When Lu at the Y position (LuY) in Y3Pt2Au3 [P31m, no. 157] (1 in 9) is calculated with GGA-PBEsol, the substitutional energy is 0.04 eV.

We ran r²SCAN on Nb at the Hf position (NbHf) in ScHfPt4Al2 [P-6m2, no. 187] (1 in 4) (remark: doubtful) and found that its substitutional energy is 1.45 eV.